{"compound": "acidic hydrolysis of Si(OSiH3)2(NH2)-NHSiH3 (a SiON cluster model) at the Si-N bond by H3O⁺ in aqueous solution", "system": "3 further explicit waters, etchant at 1 mol/L, associative path", "method": "ωB97M-V/SMD//B3LYP-D4", "remark": "this method missed its lab check", "electronic energy of INT3 (adduct) relative to the separated reactants [kJ/mol]": -114.4, "electronic energy of TS4 (Si–N bond cleavage) relative to the separated reactants [kJ/mol]": -90.0, "electronic energy of the product complex relative to the isolated reactants [kJ/mol]": -129.2}
{"compound": "the aqueous cleavage of the Si-N bond of Si(NH2)2F-NHSiH3 (a cluster model of silicon nitride) by HF with H3O⁺", "system": "3 further explicit waters, etchant at 1 mol/L, its parts already together, associative path", "method": "ωB97M-V/SMD//B3LYP-D4", "remark": "this method missed its lab check", "electronic energy of INT3 (adduct) relative to the separated reactants [kJ/mol]": -189.1, "electronic energy of the fourth transition state relative to the separated reactants (2 H transfers) [kJ/mol]": -178.0, "electronic energy ΔE of the fourth reaction intermediate (adduct) referenced to infinitely separated reactants [kJ/mol]": -240.2, "ΔEel(TS5, Si–N cleavage) vs. separated reactants [kJ/mol]": -199.2, "electronic energy of the product complex relative to the isolated reactants [kJ/mol]": -254.8}
{"compound": "aqueous cleavage of the Si-O bond of SiF3-OSi(CH3)3 (a cluster model of a silylated oxide or low-k film) by acid hydrolysis with H3O⁺", "system": "3 further explicit waters, etchant at 1 mol/L, associative path", "method": "ωB97M-V/SMD//B3LYP-D4", "remark": "this method missed its lab check; a structure keeps a stray imaginary mode", "electronic energy of INT3 (adduct) relative to the separated reactants [kJ/mol]": -17.2}
{"compound": "aqueous Ge-O scission with NH3 as the etching species (Ge(OH)3-OGe(OH)3 cluster for GeO2)", "system": "3 further explicit waters, etchant at 1 mol/L, associative path", "method": "ωB97M-V/SMD//B3LYP-D4", "remark": "this method missed its lab check", "electronic energy of INT3 (adduct) relative to the separated reactants [kJ/mol]": -51.7, "electronic energy of TS4 (Ge–O bond cleavage) relative to the separated reactants [kJ/mol]": -50.4, "electronic energy of the product complex relative to the isolated reactants [kJ/mol]": -79.1}
{"compound": "the aqueous cleavage of the Si-N bond of Si(NHSiH3)F2-NHSiH3 (a cluster model of silicon nitride) by HF2⁻", "system": "3 further explicit waters, etchant at 1 mol/L, associative path", "method": "ωB97M-V/SMD//B3LYP-D4", "remark": "this method missed its lab check", "electronic energy of INT3 (adduct) relative to the separated reactants [kJ/mol]": -113.7, "electronic energy ΔE of the fourth reaction intermediate (adduct) referenced to infinitely separated reactants [kJ/mol]": -118.1, "electronic energy of TS4 (Si–N bond cleavage) relative to the separated reactants [kJ/mol]": -93.7, "electronic energy of the product complex relative to the isolated reactants [kJ/mol]": -147.7}
{"compound": "aqueous Si–N cleavage of the Si(NHSiH3)2(OH)-NHSiH3 cluster model of SiN_x with water as the reactant and H2SO4 as the promoter", "system": "3 further explicit waters, etchant at 1 mol/L, its parts already together, associative path", "method": "ωB97M-V/SMD//B3LYP-D4", "remark": "this method missed its lab check", "electronic energy of INT3 (adduct) relative to the separated reactants [kJ/mol]": -82.4, "electronic energy of TS4 (Si–N bond cleavage) relative to the separated reactants [kJ/mol]": -63.2, "electronic energy of the product complex relative to the isolated reactants [kJ/mol]": -106.8}
{"compound": "aqueous-phase attack of H2O on the oxide of SiGe (modeled by the SiF3-OGe(OH)3 cluster) with rupture of the Si–O bond", "system": "3 further explicit waters, in pure water, associative path", "method": "ωB97M-V/SMD//B3LYP-D4", "remark": "this method missed its lab check", "electronic energy of INT3 (adduct) relative to the separated reactants [kJ/mol]": -50.2, "electronic energy of TS4 (Si–O bond cleavage) relative to the separated reactants [kJ/mol]": -36.7, "electronic energy of the product complex relative to the isolated reactants [kJ/mol]": -56.6}
{"compound": "the aqueous cleavage of the Sb-O bond of Sb(OH)2-OSb(OH)2 (a cluster model of the native oxide of a III-V compound of Sb) by water", "system": "3 further explicit waters, in pure water, associative path", "method": "ωB97M-V/SMD//B3LYP-D4", "remark": "this method missed its lab check", "electronic energy of INT3 (adduct) relative to the separated reactants [kJ/mol]": -31.5, "electronic energy of the product complex relative to the isolated reactants [kJ/mol]": -32.0}